First-principles data

Calculations on aluminum orthotantalate (AlTaO4) (space group C2/m, no. 12) (-2.4% biaxial strain in the (001) plane) with PET-OMAD-S (machine-learned potential) yield a strain-induced change in total energy of 17.57 meV/atom and an avg. in-plane stress (+ = tension) of -10.27 GPa.
With DFT (r2SCAN), we obtain for Ba2SrTi3O9 (space group Cmmm) (+1.2% uniaxial strain along [100]) a strain-induced change in total energy of 1.530 meV/atom and a uniaxial stress (+ tensile, − compressive) of 3.513 GPa.